DFT results

amorphous SiO2 with 4.1 OH per nm², etch step (*O)3SiF + COF2(g) → (*O)2SiF2 + *OCOF (COF2 breaking the Si-O back bond), at the Si that starts bonded to F at 1.58, O at 1.60, O at 1.61 and O at 1.63 Å, whose 1.63 Å bond breaks, 1.45 nm² cell by transition-state theory on HSE06-D3(BJ)//r²SCAN+rVV10 (remark: r2SCAN+rVV10 missed its lab check on barriers; one patch of a glass that a learned potential made; one site of one small amorphous model; the reference surface relaxed to a lower form; the surface is metastable, as it has a lower form) -> log10 of the rate of crossing the barrier in s⁻¹ (from the gas at 1 Torr, per free site, 25 °C) -28.6, log10 of the rate of crossing the barrier in s⁻¹ (from the gas at 1 Torr, per free site, 250 °C) -16.1, log10 of the rate of crossing the barrier in s⁻¹ (from the gas at 1 Torr, per free site, 600 °C) -9.3, log10 of the rate constant of crossing the barrier in s⁻¹ (from the adsorbed state, 25 °C) -23.8, log10 of the rate constant of crossing the barrier in s⁻¹ (from the adsorbed state, 250 °C) -8.9, log10 of the rate constant of crossing the barrier in s⁻¹ (from the adsorbed state, 600 °C) -1.0
2×1 reconstruction of the clean Si(001) surface, reaction NH3(g) → NH2* + H* (dissociative adsorption; NH2 goes to the Si atom and H to the Ge atom) at neighbouring atoms of two dimers in one row (bare Si and bare Ge), surface supercell of 2.36 nm² by transition-state theory on rev-vdW-DF2//r²SCAN+rVV10 (remark: r2SCAN+rVV10 missed its lab check on barriers; a state with two lone dangling bonds may have a lower, spin-polarized form) -> log10 of the rate of crossing the barrier in s⁻¹ (from the gas at 1 Torr, per free site, 600 °C) 4.4, log10 of the rate of crossing the barrier in s⁻¹ (from the gas at 1 Torr, per free site, 800 °C) 4.0, log10 of the rate of crossing the barrier in s⁻¹ (from the gas at 1 Torr, per free site, 1000 °C) 3.7
hydroxylated monoclinic HfO₂(001), with 7.6 bridging OH per nm², etch step *Hf + *OH + HF(g) → *Hf-F + H2O(g) (HF turning OH into H2O), cell area 1.06 nm² by transition-state theory on HSE06-D3(BJ)//r²SCAN+rVV10 (remark: not checked against measurements; the barrier may be largely the molecule's release from another site; the products lie above the transition state) -> log10 of the rate of crossing the barrier in s⁻¹ (from the gas at 1 Torr, per free site, 600 °C) 4.0, log10 of the rate constant of crossing the barrier in s⁻¹ (from the adsorbed state, 25 °C) 8.4, log10 of the rate constant of crossing the barrier in s⁻¹ (from the adsorbed state, 250 °C) 10.3, log10 of the rate constant of crossing the barrier in s⁻¹ (from the adsorbed state, 600 °C) 11.2
H-covered Si(111), reaction Si3H8(g) + H* → SiH3* + Si2H6(g) (exchange with a surface group; the molecule's Si atom gives one of its own H atoms to the leaving group, and takes the surface's) at a surface Si atom, 1.15 nm² cell by transition-state theory on ωB97M-V//r²SCAN+rVV10 with a CCSD(T) cluster correction (remark: not checked against measurements; a higher saddle may lie on the way) -> log10 of the rate of crossing the barrier in s⁻¹ (from the gas at 1 Torr, per free site, 400 °C) -10.1, log10 of the rate of crossing the barrier in s⁻¹ (from the gas at 1 Torr, per free site, 600 °C) -7.3, log10 of the rate of crossing the barrier in s⁻¹ (from the gas at 1 Torr, per free site, 800 °C) -5.6, log10 of the rate of crossing the barrier in s⁻¹ (from the gas at 1 Torr, per free site, 1000 °C) -4.3, log10 of the rate constant of crossing the barrier in s⁻¹ (from the adsorbed state, 400 °C) -1.4, log10 of the rate constant of crossing the barrier in s⁻¹ (from the adsorbed state, 600 °C) 1.7
β-Si3N4(0001) with 6.0 NH2 and 6.0 NH per nm², etch step (*N)2(*NH)Si(OH) + HCOOH(g) → (*N)(*NH)Si(OCHO)(OH) + *NH (HCOOH breaking the Si-N back bond (to *N)), 1.50 nm² cell by transition-state theory on RPBE//r²SCAN+rVV10 (remark: r2SCAN+rVV10 missed its lab check on barriers; a higher saddle may lie on the way) -> log10 of the rate of crossing the barrier in s⁻¹ (from the gas at 1 Torr, per free site, 25 °C) -33.0, log10 of the rate of crossing the barrier in s⁻¹ (from the gas at 1 Torr, per free site, 250 °C) -18.5, log10 of the rate of crossing the barrier in s⁻¹ (from the gas at 1 Torr, per free site, 600 °C) -10.6, log10 of the rate constant of crossing the barrier in s⁻¹ (from the adsorbed state, 25 °C) -23.2
(10-14) NiCl₂, ligand transfer Cl* + HCOOH → HCOO* + HCl, which hands HCOO to a top Ni atom (originally bonded to 5 Cl), cell area 1.44 nm² by transition-state theory on rev-vdW-DF2//r²SCAN+rVV10 (remark: r2SCAN+rVV10 missed its lab check on barriers; a lower path may exist; the products lie above the transition state) -> log10 of the rate of crossing the barrier in s⁻¹ (from the gas at 1 Torr, per free site, 150 °C) -2.6, log10 of the rate of crossing the barrier in s⁻¹ (from the gas at 1 Torr, per free site, 250 °C) -1.9, log10 of the rate of crossing the barrier in s⁻¹ (from the gas at 1 Torr, per free site, 350 °C) -1.4, log10 of the rate constant of crossing the barrier in s⁻¹ (from the adsorbed state, 150 °C) 0.2, log10 of the rate constant of crossing the barrier in s⁻¹ (from the adsorbed state, 250 °C) 2.6, log10 of the rate constant of crossing the barrier in s⁻¹ (from the adsorbed state, 350 °C) 4.2
bare Ge(100), with buckled dimers (p(2×2)), etch step COF2(g) → COF (on 1 Ge) + F (on 1 Ge) (COF2 breaking its C-F bond), 1.28 nm² cell by transition-state theory on HSE06-D3(BJ)//r²SCAN+rVV10 (remark: not checked against measurements) -> log10 of the rate of crossing the barrier in s⁻¹ (from the gas at 1 Torr, per free site, 25 °C) -0.9, log10 of the rate of crossing the barrier in s⁻¹ (from the gas at 1 Torr, per free site, 250 °C) -0.4, log10 of the rate of crossing the barrier in s⁻¹ (from the gas at 1 Torr, per free site, 600 °C) 0.0, log10 of the rate constant of crossing the barrier in s⁻¹ (from the adsorbed state, 25 °C) 6.2, log10 of the rate constant of crossing the barrier in s⁻¹ (from the adsorbed state, 250 °C) 9.0, log10 of the rate constant of crossing the barrier in s⁻¹ (from the adsorbed state, 600 °C) 10.5
fluorinated α-Al2O3(0001), with 15.3 F per nm², ligand transfer F* + BCl3 → Cl* + BFCl2, which hands Cl to a top Al atom (originally bonded to 3 O and 3 F; already with 2 Cl in place of as many F), 1.37 nm² cell by transition-state theory on ωB97M-V//r²SCAN+rVV10 (remark: r2SCAN+rVV10 missed its lab check on barriers; a lower path may exist; a surface atom is also pulled from its site) -> log10 of the rate of crossing the barrier in s⁻¹ (from the gas at 1 Torr, per free site, 150 °C) -17.2, log10 of the rate of crossing the barrier in s⁻¹ (from the gas at 1 Torr, per free site, 250 °C) -13.1, log10 of the rate of crossing the barrier in s⁻¹ (from the gas at 1 Torr, per free site, 350 °C) -10.2, log10 of the rate constant of crossing the barrier in s⁻¹ (from the adsorbed state, 150 °C) -10.3, log10 of the rate constant of crossing the barrier in s⁻¹ (from the adsorbed state, 250 °C) -5.5, log10 of the rate constant of crossing the barrier in s⁻¹ (from the adsorbed state, 350 °C) -2.3
bare GaAs (001) slab with a c(4×4)β surface reconstruction, reaction Al(CH3)3(g) → Al(CH3)2* + CH3* (dissociative adsorption) at the two atoms of one dimer (bare As and bare As), site: central dimer of a block, cell area: 1.28 nm² by transition-state theory on r²SCAN+rVV10 (remark: this method missed its lab check on barriers) -> log10 of the rate of crossing the barrier in s⁻¹ (from the gas at 1 Torr, per free site, 400 °C) -6.2, log10 of the rate of crossing the barrier in s⁻¹ (from the gas at 1 Torr, per free site, 550 °C) -5.0, log10 of the rate of crossing the barrier in s⁻¹ (from the gas at 1 Torr, per free site, 700 °C) -4.1, log10 of the rate constant of crossing the barrier in s⁻¹ (from the adsorbed state, 400 °C) 1.6, log10 of the rate constant of crossing the barrier in s⁻¹ (from the adsorbed state, 550 °C) 3.5, log10 of the rate constant of crossing the barrier in s⁻¹ (from the adsorbed state, 700 °C) 4.9
4H-SiC(0001) with bilayer-height steps and H termination away from the reaction site, reaction C2H4(g) → C2H4* (addition to dangling bonds; one C atom bonds to each site) at two neighbouring atoms of a step's edge (bare C and bare C), surface supercell of 2.62 nm² by transition-state theory on RPBE//r²SCAN+rVV10 (remark: r2SCAN+rVV10 missed its lab check on barriers; a spin crossing wasn't calculated; a structure isn't fully relaxed; its electronic state is in doubt) -> log10 of the rate of crossing the barrier in s⁻¹ (from the gas at 1 Torr, per free site, 1100 °C) -0.4, log10 of the rate of crossing the barrier in s⁻¹ (from the gas at 1 Torr, per free site, 1350 °C) 0.2, log10 of the rate of crossing the barrier in s⁻¹ (from the gas at 1 Torr, per free site, 1600 °C) 0.6